{"compound": "Zn(OH)(H2O)2-OGa(OH)2(H2O)(aq)", "system": "before reaction begins at the bond denoted by the dash", "method": "ωB97M-V/SMD//B3LYP-D4", "Wiberg index of the scissile Zn–O bond to the leaving group": 0.14, "IAO-derived charge of the zinc center [e]": 1.56, "IAO charge on the leaving O [e]": -0.97, "E_HOMO [eV]": -10.347, "LUMO energy (may be a diffuse state) [eV]": 0.293}
{"compound": "second intermediate in the aqueous cleavage of the Zn-O bond of Zn(OH)(H2O)2-OZn(OH)(H2O)2 (a cluster model of an oxide of In, Ga, Zn or Sn, such as IGZO or ITO) by H2PO4⁻", "system": "3 further explicit waters, etchant at 1 mol/L, a path on which the metal first binds the new group; at this point: with the bond whole and a new group other than water on the metal", "method": "ωB97M-V/SMD//B3LYP-D4", "Wiberg index of the scissile Zn–O bond to the leaving group": 0.07, "IAO charge on the leaving O [e]": -0.86}
{"compound": "the first transition state in the aqueous cleavage of the Zn-O bond of Zn(OH)(H2O)2-OSn(OH)3 (a cluster model of an oxide of In, Ga, Zn or Sn, such as IGZO or ITO) by oxalic acid", "system": "3 further explicit waters, etchant at 1 mol/L, a path on which the metal first binds the new group; at this point: Zn-O forms", "method": "ωB97M-V/SMD//B3LYP-D4", "Wiberg index of the scissile Zn–O bond to the leaving group": 0.15, "WBI of the forming Zn–O bond": 0.04}
{"compound": "first transition state in the aqueous cleavage of the Zn-O bond of Zn(OH)(H2O)2-OGa(OH)2(H2O) (a cluster model of an oxide of In, Ga, Zn or Sn, such as IGZO or ITO) by HCl", "system": "3 further explicit waters, etchant at 1 mol/L, its parts already together, a path on which the metal first binds the new group; at this point: Zn-Cl forms", "method": "ωB97M-V/SMD//B3LYP-D4", "Wiberg index of the scissile Zn–O bond to the leaving group": 0.15}